Calculated properties

transition-state theory on optB88-vdW//r2SCAN+rVV10 (no better than guessing on published processes) gives the initial uptake of bis(ethylcyclopentadienyl)ruthenium after the inhibitor chlorotrimethylsilane (100 Pa; a full layer wherever it stays) on bare TiN(100) compared with a-Si3N4 terminated by 4.3 NH2 and 4.3 NH groups per nm² (precursor pressure of 10 Pa) (remark: r2SCAN+rVV10 missed its lab check on sticking probabilities; first steps on ideal surfaces, not a film's selectivity; one patch of a glass that a learned potential made; the limits are for a further step that takes 1 s or no time; the slab has a lower form; this approach missed its lab check on selectivity) a lower bound on log₁₀(r_TiN(100)/r_Si3N4) at 250 °C of 11.6, a lower bound on log₁₀(r_TiN(100)/r_Si3N4) at 350 °C of 9.8, an upper bound of the log10 uptake-rate ratio of TiN(100) to Si3N4 at 250 °C of 13.9 and an upper bound of the log10 uptake-rate ratio of TiN(100) to Si3N4 at 350 °C of 11.8.